## Na2Ga2TeSe3 in C2
SevenNet-0 (machine-learned potential) results
volume per atom: 28.9 Å3/atom

## NaInTiF6 in P312
HISS results
volume per atom: 17.9 Å3/atom